MACE-MPA-0 (machine-learned potential) gives a neutral S vacancy defect (site 2 of 3) in Ag3GeS4 (space group Pmn21) (32-atom simulation cell, with respect to the elemental phases) a formation energy of 0.30 eV.
r²SCAN predicts that a neutral Ti-on-Nb antisite in GaMoNbTi (space group P4mm) (32-atom simulation cell, with respect to the elemental phases) has a formation energy of -0.32 eV.
optB88-vdW predicts that neutral interstitial Li in half-Heusler GeIrNb (24-atom simulation cell, with respect to the elemental phases) (remark: doubtful: it includes the strain energy of another functional's geometry) has a formation energy of 0.19 eV.
MACE-MPA-0 (machine-learned potential) predicts that a neutral Cu-on-Pt antisite in RhPt2Cu5 (space group I4/mmm) (32-atom cell, from the pure elements) has a formation energy of 0.28 eV.
mBEEF gives a neutral vanadium-on-Ir antisite in AlIrV6 (space group Pm-3) (32-atom simulation cell, with respect to the elemental phases) a formation energy of 2.44 eV.
GGA-PBEsol gives a neutral C-on-N antisite (site 3 of 3) in CN3Zr4 (space group P-1) (32-atom simulation cell, with respect to the elemental phases) a formation energy of 1.76 eV.
MACE-MPA-0 (machine-learned potential) predicts that a neutral Mn vacancy in Mg3MnN3 (space group Cmcm) (28-atom cell, from the pure elements) has a formation energy of 2.78 eV.
MS2 gives a neutral Mg-on-Sc antisite (site 1 of 2) in GeMgO6Sc2 (space group R3) (40-atom simulation cell, with respect to the elemental phases) (remark: doubtful: it includes the strain energy of another functional's geometry) a formation energy of 4.77 eV.
MACE-MPA-0 (machine-learned potential) predicts that a neutral Cd vacancy (site 2 of 2) in MgCd2Zn3Se6 (space group P3m1) (36-atom cell, from the pure elements) has a formation energy of 2.50 eV.
TM gives a neutral Ni-on-Ti antisite in Co2NiSi2Ti (space group Pmn21) (24-atom simulation cell, with respect to the elemental phases) (remark: doubtful: it includes the strain energy of another functional's geometry) a formation energy of 1.19 eV.
HSE predicts that a neutral Se vacancy defect (site 2 of 2) in ordered PbSe0.75Te0.25 (space group Cmmm) (32-atom simulation cell, with respect to the elemental phases) (remark: doubtful: it includes the strain energy of another functional's geometry) has a formation energy of 2.54 eV.
HSE gives a neutral Ru vacancy defect (site 3 of 3) in PdRu3Sc4 (space group P4/mmm) (32-atom simulation cell, with respect to the elemental phases) (remark: doubtful: it includes the strain energy of another functional's geometry) a formation energy of 1.87 eV.